compound & space group & case & functional & remark & ε(+1/0) − E_v [eV] & E_c − ε(+1/0) [eV] \\
\hline
Bi2CaMg2 & P-3m1, #164 & Te_Bi & HSE06 hybrid DFT & further charges may be stable & 1.12 & 0.00 \\